DFT results

When GeHfO8TiZr (I-4) is calculated with DFT-HSE06, the calculated largest spacing between adjacent energy levels near the Fermi level is 4.844 eV and the calculated gap between the highest occupied and lowest unoccupied levels is 4.844 eV.

We ran PET-MAD-S 1.6 (machine-learned potential) on Ge3SiW2 (Amm2) and found that its formation enthalpy is 0.04 eV/atom.

When a sheet of SnSb2S2Te2 (R3m) (1 layer) is calculated with rev-vdW-DF2 (remark: doubtful), the ionisation energy is 5.35 eV.

We ran DFT-PBEsol on a neutral vacant Cu site (Va_Cu) in Cu2Ga2S3Se (C2) (32-atom cell, chemical potentials of the pure elements) and found that its E_form is 0.73 eV.

When Ba2O6SnTi (P4/mmm) is calculated with DFT-PBE, the atomic volume is 13.9 Å³ per atom.

When Al2As3In (P3m1) is calculated with GLLB-SC, the calculated minimum vertical band gap is 1.735 eV.

We ran MACE-MPA-0 (machine-learned potential) on CoCuNi (P3m1) and found that its Voigt–Reuss–Hill shear modulus is 80.06 GPa, its Hill-averaged Young's modulus is 207.9 GPa, its single-crystal elastic constant C11 is 303.9 GPa, its single-crystal elastic constant C12 is 122.9 GPa, its single-crystal elastic constant C13 is 90.79 GPa and its single-crystal elastic constant C33 is 333.2 GPa.

When Se substituting for Cl in a sheet of CrOCl (25% Se) is calculated with DFT-r2SCAN (remark: doubtful), the ionisation energy is 5.80 eV.

We ran PBE+D3(BJ) on an isolated sheet of Pt2Se6Sn (C2/m) (layer count 1) and found that its energy of cleavage is 0.47 J m⁻².

We ran HSE06@PBE on a (11-20)-oriented surface of MgSSeZn (P3m1) (4.1 Å thick film) and found that its electron affinity χ is 3.01 eV.

We ran PBEsol0 on CoFeLi2O4 (R-3m) (remark: doubtful) and found that its calculated largest spacing between adjacent energy levels near the Fermi level is 4.304 eV.

When an isolated sheet of rhombohedral chromium(III) chloride (R-3) (number of layers: 2) is calculated with LAK, the highest spin moment of any atom is 2.946 μ_B.

When a (0001)-oriented surface of GaInO3 (R-3) (18.8 Å thick film) is calculated with PBE+D4 (remark: doubtful: it includes the strain energy of another functional's geometry), the surface energy per unit area is 1.43 J m⁻².

We ran DFT-PBE on a film, in (11-20) orientation, of bismuth (approximately 12 Å thick, with In on the outermost Bi sites) and found that its DOS within ~0.2 eV of EF is 0.591 states/eV per atom.

When AgGe2Na3S6 (P1) is calculated with DFT-r2SCAN, the calculated energy band gap is 1.94 eV.

We ran MACE-MPA-0 (machine-learned potential) on the (11-20) surface of PtNiTe2 (R3m) (7.8 Å film) and found that its surface energy per unit area is 0.57 J m⁻².